DFT results

Task: estimate the ωB97M-V/SMD//B3LYP-D4 with no outer waters result for [NbO(H2PO4)(OH)2(H2O)2] dissolved in water (distorted octahedral, singlet, ligand bound by 1 phosphoryl O, protonated at phosphoryl O ×2; ligand, in any protonation state: phosphate).
Answer: Wiberg bond order from Nb to the ligand's phosphoryl O 0.48, Nb–oxo Wiberg bond index 1.86, smallest Nb–O(hydroxide) Wiberg bond index (WBI) 0.80, highest Wiberg bond index (WBI) between Nb and a hydroxide ligand 0.91, lowest Nb–H2O bond order (Wiberg) 0.17 and maximum Nb–OH₂ Wiberg bond index 0.30